Calculated properties

Within optPBE-vdW, Sn3Ni4Sb in #12 is found to have a D(E) averaged from about 0.4 eV below to about 0.4 eV above EF of 0.483 states/eV per atom.
Within vdW-DF-cx, BiLi3Se4 in #121 (remark: doubtful: it includes the strain energy of another functional's geometry) is found to have an enthalpy of formation of -0.67 eV/atom.
Ir2Pd3RuSi3 in #8 was studied in DFT (PBEsol), where its enthalpy of formation equals -0.53 eV/atom.
Within HSE06 hybrid DFT, LaAg3As2 in #164 is found to have a calculated smallest direct gap of 0.444 eV and a median optical transition energy of 2.436 eV.